Calculated properties

We ran HSE06 on SrVAlS4 (space group P4/nbm) and found that its harmonic average of the effective mass of holes over crystal directions is 1.489 mₑ and its maximum atom-resolved spin moment is 1.817 μB.

We ran vdW-DF3-opt1 on spinel zinc gallate (space group Fd-3m, No. 227) (-0.8% strain applied along the [001] axis) (remark: doubtful) and found that its harmonic average of the effective mass of holes over crystal directions is 1.646 mₑ.

We ran PBEsol on SrAl2ZrO6 (space group R32, No. 155) and found that its E_form is -3.1 eV per atom.

When Ga2B2As3Sb (space group P3m1, No. 156) (-1% equibiaxial strain in (10-10)) is calculated with LDA, the DOS within ~0.2 eV of EF is 0.163 states/eV per atom.

We ran PET-OMAD-S (machine-learned potential) on LaAuSbBi (space group Pmm2) (remark: without LO-TO splitting) and found that its highest-frequency Γ mode without LO–TO splitting is 138 cm^-1.

When AlTa2W5 (space group Pm, No. 6) is calculated with r2SCAN, the E_form is 0.0 eV per atom.

When V2Ru (space group P-3m1, No. 164) is calculated with r2SCAN, the DOS within ~0.2 eV of EF is 0.733 states/eV per atom and the mean Fermi speed is 4.280 10⁵ m/s.

When VFeNi2 (space group P4/mmm) is calculated with PBEsol+SOC (remark: doubtful), the magnetic moment is 0.2 μB/atom.

We ran PET-OMat-S (machine-learned potential) on NbRu2Mg (space group Fm-3m, No. 225) and found that its longitudinal wave velocity of the polycrystalline aggregate is 5.665 km/s, its transverse sound velocity vt of the polycrystalline aggregate is 2.822 km/s and its elastic-constant Debye temperature TD is 378.6 K.

We ran TPSSh on Rb2MgCaF6 (space group Fm-3m) and found that its computed direct band gap is 8.413 eV.

When ordered Mg0.5Cd0.5Se (space group Amm2, No. 38) (same cell size and shape as MgCdTe2) is calculated with r2SCAN, the CBM effective mass is 0.21 mₑ.

When MgCd2HgS4 (space group I-42m) (+1.6% uniaxial strain along [100]) is calculated with PBEsol, the onset of the high-absorption region (α ≥ 10/μm) is 2.609 eV, the reflectance at 589 nm is 22.37 %, the n(589 nm) is 2.761, the imaginary part of the refractive index at 589 nm is 0.288, the n(193 nm) is 2.105 and the imaginary part of the refractive index at 193 nm is 1.510.

When MgZn2O3 (space group I-4m2) (+2% biaxial strain in the (110) plane, other dimensions held) is calculated with PBEsol, the average nearest-neighbour interatomic distance is 1.998 Å, the shortest Mg–neighbor distance in the first coordination shell is 1.995 Å and the maximum first-shell bond length around magnesium is 1.995 Å.

We ran r2SCAN on PuSn (space group Fm-3m, No. 225) (remark: not the ground state; doubtful; without LO-TO splitting) and found that its highest-frequency Γ mode without LO–TO splitting is 125 cm^-1.

We ran SevenNet-0 (machine-learned potential) on CsIF6 (space group R-3m) and found that its E_form is -1.9 eV per atom.

We ran r2SCAN on silver tetracyanoborate (space group P-43m, No. 215) (-1.6% equibiaxial strain in (001)) and found that its computed energy band gap is 4.5 eV.

When ordered Al0.5Ga0.5N (space group P3m1, No. 156) is calculated with PBEsol, the second-order elastic constant C13 is 97.74 GPa, the second-order elastic constant C33 is 382.9 GPa, the second-order elastic constant C44 is 97.50 GPa, the Poisson's ratio νH in the Hill approximation is 0.259, the Vickers hardness predicted by an empirical model is 17.05 GPa and the longitudinal wave velocity of the polycrystalline aggregate is 8.551 km/s.

When RbScS2 (space group P63/mmc, No. 194) (same cell size and shape as CsScS2) is calculated with WC, the harmonic average of the effective mass of holes over crystal directions is 0.568 mₑ.

We ran LDA on Ta4Pt5 (space group I4/mmm, No. 139) and found that its computed energy band gap is 0.0 eV.

We ran MACE-MPA-0 (machine-learned potential) on Ti3CoIr2Si3 (space group P3m1) and found that its second-order elastic constant C11 is 181.3 GPa, its second-order elastic constant C12 is 133.6 GPa, its second-order elastic constant C13 is 125.8 GPa, its second-order elastic constant C33 is 155.4 GPa and its second-order elastic constant C44 is -205.4 GPa.

We ran HISS on MgTi2C (space group R3m, No. 160) and found that its average volume per atom is 15 Å³ per atom.

We ran LDA on Ba2AuO2I (space group R-3m) and found that its CBM effective mass is 0.59 mₑ.

We ran HSE06 on Pd3Te8 (space group R-3, No. 148) (under an applied pressure of 8 GPa) and found that its DOS within ~0.4 eV of EF is 0.385 states/eV per atom.

When Y3GaO (space group Pm-3m) is calculated with r2SCAN, the E_form is -1.6 eV per atom.